First-principles data

Within GAM, InGaAl4Sb4As2 in Cm is found to have a mixing energy relative to InGaAl₄Sb₆ and InGaAl₄As₆ in the Cm structure of 25.50 meV atom⁻¹.